| formula | symmetry | case | functional | remark | result |
|---|---|---|---|---|---|
| diamond cubic Si | Fd-3m | Bi on Si's site next to Te on Si's site, net spin 0 μB at charge +3 and 1 μB at charge +2 | HISS | one charge is never the lowest (negative U); the pair isn't bound at some charges; other motions may carry the capture; such barriers missed their lab check, and real ones can be far lower | Marcus activation energy for electron capture by the defect in charge state +3 1.06 eV |
| SiC | F-43m | W on Si's site at the C core of the 90° Shockley partial, Burgers vector 1/6⟨112⟩, line along ⟨110⟩, glide plane (111), core structure: glide set, with the double-period reconstruction, one defect per 12.3 Å of line | r²SCAN | this method missed its lab check in Si | defect–dislocation binding energy at midgap E$_F$, q = 0 at the core and q = +1 in the bulk, positive for attraction 1.79 eV; dislocation binding energy of the defect with charge +2, positive if attractive 0.79 eV; dislocation binding energy of the defect with charge +1, positive if attractive 1.34 eV; dislocation binding energy of the defect with charge 0, positive if attractive 2.31 eV |
| LiF(100) slab | - | ligand transfer F* + SiF2Cl2 → Cl* + SiF3Cl, which hands Cl to a top Li atom (originally bonded to 5 F), 1.18 nm² cell | r2SCAN+rVV10 | - | zero-point energy correction to the activation barrier, relative to the adsorbed state 0.01 eV; zero-point vibrational energy correction to the TS energy, with separated reactants as the zero of energy 0.00 eV; ZPE contribution to the adsorption energy of the unreacted adsorbed state -0.01 eV; ZPE correction to the reaction energy (separated reactants → separated products) 0.02 eV |
| hydroxylated β-Ga2O3(010), with 5.8 terminal OH and 5.8 bridging OH per nm² | - | reaction O-Sn(iPr)(NMe2)2* + H2O → O-Sn(iPr)(NMe2)(OH)* + HNMe2 (co-reactant's ligand exchange; following O-H* + Sn(iPr)(NMe2)3 → O-Sn(iPr)(NMe2)2* + HNMe2; the grafted Sn is bonded to one O and two OH of the surface), 1.37 nm² cell | HSE06-D3(BJ)//r2SCAN+rVV10 | not checked against measurements; the reference surface relaxed to a lower form | adsorption energy prior to reaction, negative for binding -0.94 eV; reaction energy ΔE, separated reactants → separated products, at the most favorable site found -1.10 eV; product-complex energy relative to the separated reactants (products adsorbed, not yet desorbed) -0.42 eV |
| an O vacancy holding one H in amorphous Sn-Zn oxide (Sn:Zn = 1:1) | - | - | HSE | a learned potential made the glass; not checked against measurements | σ(ΔE) over sites per H for vacancy filling from H$_2$(g), q$_{empty}$ = 0, q$_{filled}$ = +1, E$_F$ = E$_{CBM}$ 0.42 eV; σ(ΔE) over sites per H for vacancy filling from H$_2$(g), q$_{empty}$ = +2, q$_{filled}$ = +1, E$_F$ = E$_{CBM}$ 0.35 eV |
| gas-phase reaction of MoF$_5$ with Al(N(CH$_3$)$_2$)3 giving Mo(N(CH$_3$)$_2$)F$_4$ and Al(N(CH$_3$)$_2$)2F by ligand exchange | - | - | transition-state theory with Eckart tunneling on ωB97M-V//ωB97X-D3(BJ) | not checked against measurements; in ωB97M-V at 300 °C it's limited by collisions, so only an upper bound; a lower saddle may exist; overstated, as the saddle lies below the reactants; the pair may be trapped as a complex | log₁₀ reaction probability per collision (100 °C, high-pressure limit) 0.0; log₁₀ reaction probability per collision (200 °C, high-pressure limit) 0.0; log₁₀ reaction probability per collision (300 °C, high-pressure limit) 0.0; log₁₀ reaction probability per collision (400 °C, high-pressure limit) 0.0 |
| gas-phase dissociative electron attachment e⁻ + BMe2(CH2Ph) → BMe(CH2Ph)⁻ + CH3 | - | - | B2GP-PLYP-D3(BJ)//ωB97X-D3(BJ) | not checked against measurements | minimum energy thermochemically required for the reaction at 0 K 4.15 eV |
| hafnium | No. 194 | vacancy-assisted Li migration, on Hf's site, paired with a vacancy of Hf | r²SCAN | this method missed its lab check on differences between solutes | E$_a$ for diffusion, equilibrium c$_v$ 3.43 eV; activation energy of diffusion at a fixed vacancy concentration 0.91 eV |
| the gas-phase dissociative ionization e⁻ + Si(iBu)Cl3 → SiCl3⁺ + iBu + 2 e⁻ | - | - | CCSD(T)//ωB97X-D3(BJ) | not checked against measurements | minimum energy thermochemically required for the reaction at 0 K 11.77 eV |
| M-phase (P21/c) Hf$_{0.5}$Zr$_{0.5}$O$_2$ (111) film with 5 layers of metal ions and vacuum on both sides | - | Hf and Zr in alternate planes, with 4 HF taken up on each face per 49 Å² cell | r2SCAN+rVV10 | not checked against measurements; sensitive to the arrangement of H | cation interlayer relaxation Δd_2,3 vs. bulk (counted from the higher-E$_{vac}$ surface) 0.2 %; cation interlayer relaxation Δd_3,4 vs. bulk (counted from the higher-E$_{vac}$ surface) 0.2 %; cation interlayer relaxation Δd_4,5 vs. bulk (counted from the higher-E$_{vac}$ surface) 0.0 % |
| an adlayer of SiF on Si/Ti-terminated Ti5Si3(0001) | - | 1.44 nm² cell | rev-vdW-DF2 | - | Φ at 9.7 adsorbates per nm² 6.52 eV; Δq$_{Bader}$ per adsorbate (mean, negative for electron gain) at 9.7 nm⁻² -0.22 e; Φ at 12.5 adsorbates per nm² 6.50 eV; Δq$_{Bader}$ per adsorbate (mean, negative for electron gain) at 12.5 nm⁻² -0.21 e; Φ at 13.2 adsorbates per nm² 6.33 eV; Δq$_{Bader}$ per adsorbate (mean, negative for electron gain) at 13.2 nm⁻² -0.22 e |
| non-crystalline In–Ga–Zn oxide with [In]:[Ga]:[Zn] = 1:1:2 | - | O atom (bonded to 1 In, 1 Ga and 1 Zn; 3.62 Å from the defect) at two interstitial H from a split H2 (charge 0; as one H on metal and a hydroxyl; the metals nearest to either H are Zn at 1.6 Å, Zn at 2.5 Å, In at 2.6 Å, In at 2.6 Å and In at 2.8 Å) | r²SCAN | such values missed their lab check; a learned potential made the glass | electric quadrupole coupling constant C_Q of the O-17 nucleus 5.65 MHz; quadrupole asymmetry parameter η 0.42 |